DFT (r2SCAN) predicts that Ni substituting for Al at the Σ3 (112)[1-10] symmetric tilt grain boundary in CsCl-type NiAl (1.24 solute atoms per nm²) (remark: not checked against measurements) has a segregation energy relative to the equivalent site in bulk NiAl (negative if bound), most stable site of -0.44 eV.